First-principles data

[ωB97X-D3(BJ)] gas-phase oxidative addition Ir(acac)(cod) + NH3 → IrH(acac)(NH2)(cod), acac: acetylacetonate, cod: 1,5-cyclooctadiene (remark: a species has a lower, rearranged form): Hirshfeld charge on the Ir in the product = 0.32 e
[ωB97X-D3(BJ)] gas-phase reaction Ir(Me-amd)(CO)2 + NH3 → IrH(Me-amd)(NH2)(CO)2, Me-amd: N,N'-dimethylacetamidinate: Hirshfeld charge on the Ir in the product = 0.23 e
[ωB97X-D3(BJ)] gas-phase oxidative addition Ir(MeCp) + SiH2Cl2 → Ir(SiH2Cl)(MeCp)Cl: Hirshfeld charge on the Ir in the product = 0.12 e
[ωB97X-D3(BJ)] vapor-phase conversion of IrCl(CO)3 into IrHCl2(CO)3 via HCl oxidative addition (remark: the path may end in a higher isomer of the product): Hirshfeld charge on the Ir in the product = 0.15 e
[ωB97X-D3(BJ)] gas-phase oxidative addition Ir(hfac)(CO)2 + H2 → IrH2(hfac)(CO)2, hfac: hexafluoroacetylacetonate: Hirshfeld charge on the Ir in the product = 0.16 e
[ωB97X-D3(BJ)] gas-phase oxidative addition Ir(C2H4)(acac) + NH3 → IrH(C2H4)(acac)(NH2), acac: acetylacetonate: Hirshfeld charge on the Ir in the product = 0.27 e
[ωB97X-D3(BJ)] the gas-phase oxidative addition IrCl(CO)2 + NH3 → IrH(NH2)Cl(CO)2: Hirshfeld charge on the Ir in the product = 0.20 e
[ωB97X-D3(BJ)] vapor-phase conversion of IrCl(CO)3 into IrH(NH2)Cl(CO)3 via NH3 oxidative addition: Hirshfeld charge on the Ir in the product = 0.16 e
[ωB97X-D3(BJ)] gas-phase oxidative addition Ir(MeCp) + CH4 → IrH(MeCp)(CH3): Hirshfeld charge on the Ir in the product = 0.13 e
[ωB97X-D3(BJ)] vapor-phase conversion of IrCl(CO)2 into IrHCl2(CO)2 via HCl oxidative addition: Hirshfeld charge on the Ir in the product = 0.22 e
[ωB97X-D3(BJ)] vapor-phase conversion of Ir(CH2CHCH2)(CO)2 into IrH(CH2CHCH2)Cl(CO)2 via HCl oxidative addition (remark: the path may end in a higher isomer of the product): Hirshfeld charge on the Ir in the product = 0.15 e
[ωB97X-D3(BJ)] vapor-phase conversion of IrCl(CO)2 into IrH(SiHCl2)Cl(CO)2 via SiH2Cl2 oxidative addition: Hirshfeld charge on the Ir in the product = 0.04 e
[ωB97X-D3(BJ)] oxidative addition of CH3CH2I to Ir(acac)(CO) to form Ir(C2H5)(acac)I(CO) in the gas phase, acac: acetylacetonate: Hirshfeld charge on the Ir in the product = 0.27 e